Simulation summary

1. amorphous In-Ga oxide (In:Ga = 1:1), In atom (bonded to 5 O at 2.08 to 2.31 Å), defect-free, quenched sample 2: HSE06 on r2SCAN geometries (remark: such values missed their lab check, which had only other elements; a learned potential made the glass) ¹¹⁵In C_Q -168 MHz
2. aqueous conversion of [WO2(C2H4O2)(OH)2(H2O)] (distorted octahedral, singlet, ligand bound by 1 carboxyl O, protonated at carboxyl O) to [WO2(C2H3O2)(OH)(H2O)] (octahedral, singlet, ligand bound by 2 carboxyl O), balanced by liquid water; ligand, in any protonation state: acetate: r2SCAN-D4/SMD//B3LYP-D4 with no outer waters (remark: not checked against measurements) change in standard Gibbs free energy at 25 °C 6.5 kJ mol⁻¹
3. Ti-for-Al substitution at the Σ5 (310)[001] symmetric tilt grain boundary in RhAl of CsCl type, one solute per 0.84 nm² of boundary area: DFT-r2SCAN (remark: not checked against measurements) Δ(2γ_int) per solute atom in the Rice-Wang model, solute at its most stable site on either fracture surface (negative = embrittling) -0.07 eV, solute-induced change in work of separation, with the solute at its most stable site on either fracture surface -0.01 J m-2, energy to transfer the solute from a substitutional site in bulk RhAl to its most stable site on either fracture surface -0.46 eV
4. isolated neutral C–Mo diatomic system, lowest state found, head-on (180° c.m. scattering), c.m. energies: scalar-relativistic ωB97M-V (remark: not checked against measurements) closest-approach distance at 1000 eV 0.4002 angstrom, closest-approach distance at 3000 eV 0.2563 angstrom
5. BH₃ adsorbed on the Rh(211) surface: optB88-vdW//rev-vdW-DF2 (remark: the same calculation in rev-vdW-DF2 missed its lab check) binding energy to the surface (negative if bound) -2.51 eV
6. breaking of the Si-C bond in a cluster model of SiC or SiCO, Si(OH)₃-CH₂CH₂SiH₃, by H2O in the aqueous phase, in neat water with 3 additional explicit waters, direct route without adduct formation: ωB97M-V/SMD//B3LYP-D4 (remark: this method missed its lab check) Gibbs free energy barrier at 25 °C (largest rise from the reactants or any preceding minimum) 200.6 kJ mol⁻¹, log10 of the Eyring rate constant per bond (s⁻¹) in pure water at 25 °C -22.3
7. a single Cu adatom at a close-packed step of Cu(100): transition-state theory on RPBE with r2SCAN+rVV10's prefactor (remark: the same calculation in r2SCAN+rVV10 missed its lab check on barriers; the prefactor is assumed, and may be tenfold off) single-path rate of adatom descent at the step via atomic exchange at 25 °C 1700 s⁻¹, single-path rate of adatom descent at the step via atomic exchange at 100 °C 130000 s⁻¹, single-path rate of adatom descent at the step via atomic exchange at 250 °C 1.8e+07 s⁻¹, single-path rate of adatom descent at the step via atomic exchange at 400 °C 2.7e+08 s⁻¹
8. clean (0001) surface of ruthenium, reaction [C4H9S]* + Ta(NMe2)5 → NMe2* + [C4H9S]Ta(NMe2)4 (Ta(NMe2)5 = pentakis(dimethylamido)tantalum) at a full inhibitor layer of butanethiol (bound by BuSH → C4H9S* + ½ H2; 5.7 per nm²), 1.57 nm² supercell: rev-vdW-DF2//r2SCAN+rVV10 (remark: not checked against measurements; a surface atom is drawn up, over an unknown barrier; an inhibitor lifts off the surface, over an unknown barrier; from a constrained structure, not a true saddle) ΔE_TS (vs. separated reactants) 8.10 eV, activation barrier relative to the adsorbed state 8.66 eV
9. amorphous-phase InGaZnO₄, Ga atom (bonded to 4 O; 3.77 Å from the defect) at interstitial H (charge -1; as H on metal; nearest metals Zn at 1.6 Å, In at 2.0 Å, Zn at 2.5 Å, Zn at 2.5 Å and Ga at 3.0 Å): HSE06 on r2SCAN geometries (remark: such values missed their lab check; a learned potential made the glass; usually not the lowest form at this charge) NQCC C_Q for Ga-71 20.0 MHz
10. zinc-blende GaAs, N diffusing interstitially, path: the lowest for long-range travel, charge 0: DFT-PBEsol (remark: the same calculation in r2SCAN missed its lab check) lowest principal value of the migration dipole tensor, P_saddle − ⟨P_ground⟩ with the ground state averaged over its orientations (positive when it dilates the lattice) -1.7 eV, middle principal value of the elastic dipole difference between the transition state and the orientational average of the ground state, positive for expansion -0.3 eV, largest principal value of the saddle-point elastic dipole tensor relative to the orientationally averaged ground-state dipole tensor (positive for lattice expansion) 6.3 eV
11. Al single atom + V_S(top) in free-standing 1H-MoS₂ monolayer: RPBE on r2SCAN+rVV10 geometries (remark: the same calculation in r2SCAN+rVV10 missed its lab check) adsorption energy at the most stable site, relative to the isolated atom (positive = bound) 2.10 eV, E_TS − E_free atom for penetration through the sheet 2.11 eV, energy change from an adatom on the pristine sheet to the most stable site -1.11 eV, energy difference between the penetration transition state and an adatom on the pristine sheet, positive if the transition state is higher 3.10 eV
12. densified a-SiO₂, one CH4 molecule, guest at the saddle point in one glass model's migration bottleneck, inside a ring with 7 Si and 7 O members, centred 1.84 Å from the nearest atom before gas insertion, tightest contact H to O 1.82 Å: r2SCAN+rVV10 (remark: the glass is a bond-switching model) net charge of the molecule from Bader analysis -0.02 e, max. bond length (molecule) 1.080 angstrom, maximum atomic displacement of the glass 0.77 angstrom, E_strain (glass) 1.45 eV
13. pristine tungsten (110) substrate, C atom (bonded to O and 2 C, and to 2 W of the surface) of intact adsorbed acetylacetone (enol), surface coverage 0.88 nm⁻²: RPBE ΔSCF on r2SCAN+rVV10 geometries (remark: not checked against measurements) core-level C 1s binding-energy shift (relative to C bonded to O and 2 C in gaseous Hacac, 1.31, 1.38 and 1.49 Å from its heavy neighbours, after adding the adsorbate-free surface's work function) -1.71 eV
14. (0001)-oriented β-Si₃N₄ with surface concentrations of 6.0 × 10¹⁴ NH₂/cm² and 6.0 × 10¹⁴ NH/cm², surface N atom (bonded to 2 H and Si, and to Ti of the adsorbate; donating 2 H bonds to N; level with the adsorbate-free surface's top heavy atom) beside intact adsorbed TiBr4, surface coverage 0.67 nm⁻²: r2SCAN+rVV10 d_min(N–H) 1.03 angstrom, longest N-H bond distance 1.05 angstrom, bonded N–Si distance 1.81 angstrom, N(surface)-Ti(adsorbate) bond distance 2.10 angstrom, H-to-acceptor separation in the shortest hydrogen bond donated to nitrogen 1.85 angstrom
15. reaction MoF₅Cl(g) → MoF₄Cl(g) + F(g): ωB97M-V//ωB97X-D3(BJ) (remark: not checked against measurements) dissociation energy at 0 K 3.20 eV
16. monoclinic ZrO₂(001) slab supported on non-crystalline SiO₂, O atom (bonded to 2 Si at 1.64 Å with an angle of 143°; 5.1 Å into the amorphous SiO2 from the interface) in a stack: HSE06 ΔSCF (remark: atoms' shifts narrowly missed their lab check; one small model of the interface; includes this model's interface dipole) O 1s binding energy shift with respect to the average peak position within the monoclinic ZrO₂ 2.17 eV
17. orthorhombic TiSi (Pnma, no. 62), off-center F on the Si site: DFT-r2SCAN (remark: not checked against measurements) formation energy relative to the most stable F site in the extreme Ti-rich limit, where a native defect has zero formation energy 0.00 eV, formation energy relative to the most stable F site in the extreme Si-rich limit, where a native defect has zero formation energy 1.52 eV, formation energy above that of the most favorable F site, for chemical potentials at the middle of their allowed range 0.00 eV
18. nonpolar Pbcn phase of HfO₂ with 6.25% of the cations replaced by Gd, 3.12% by Ti and 1.56% of the O atoms removed for charge neutrality, zero stress, one Hf₂₉Gd₂TiO₆₃ special quasirandom structure (SQS): DFT-PBEsol (remark: not checked against measurements) shortest axis of the pseudocubic unit cell 4.960 angstrom, b_pc (a_pc ≤ b_pc ≤ c_pc) 5.195 angstrom, longest edge of the pseudocubic cell 5.663 angstrom
19. an extra Al atom in amorphous TiO2, charge +3, mean over cells: DFT-r2SCAN (remark: a learned potential made the glass) Al Bader charge, initial configuration of migration 2.59 e, net magnetic moment (spin) before the hop 0 μB, minimum Al–neighbour separation at the beginning of the migration path 1.81 angstrom, strain energy of the amorphous host at the initial state of the hop 4.34 eV
20. near-interface dangling-bond defect on a Si atom bonded to three O atoms, in SiO₂ on the polar (0001)/(000-1) surfaces of 4H-SiC, 4.6 Å into the amorphous SiO2 from interface 1, the Si face, (0001), of 4H-SiC against SiO2, total charge 0, reaction: Si-H + NH3 → Si-NH2 + H2: HISS (remark: one path at one site in one model; an end point may not be fully relaxed; the path dips below its start; not checked against measurements) reaction energy, ΔE -0.44 eV
21. the aqueous cleavage of the Ta-O bond of TaO(OH)2-OTaO(OH)2 (a cluster model of Ta2O5) by H2PO4⁻, 3 further explicit waters, etchant at 1 mol/L, an alternative to the lowest path found, a path on which the metal first binds the new group: ωB97M-V/SMD//B3LYP-D4 (remark: this method missed its lab check; rough, as a constrained structure stands in for a saddle; the metal has fewer neighbors than in many solids, so may react far more easily than its film; the metal may hold too few waters; ωB97M-V's barriers on metals are below measured ones; forms with a further bridge, which can be much lower, were left out) Gibbs free energy barrier at 25 °C (largest rise from the reactants or any preceding minimum) 76.6 kJ mol⁻¹
22. gas-phase reaction Si(CH2Ph)(NMe2)3 → Si(NMe2)3 + CH2Ph: CCSD(T)//PBE0-D3(BJ) reaction enthalpy for bond cleavage at 298 K 338.2 kJ mol⁻¹
23. atomic F adsorbed on Si0.5Ge0.5(100)-(2×1), with one H on each dimer atom, coverage 0.82 per nm²: HSE06-D3//r2SCAN+rVV10 (remark: not checked against measurements; one random arrangement of the alloy; a bond of the surface opens) ΔE_ads (negative means binding) -3.73 eV, adsorption energy referenced to half a gas-phase F₂ molecule -2.96 eV
24. e + GaHFCl → Cl + GaHF+ + 2e (dissociative ionization, gas phase): ωB97M-V//ωB97X-D3(BJ) (remark: not checked against measurements) thermodynamic threshold energy at 0 K 12.24 eV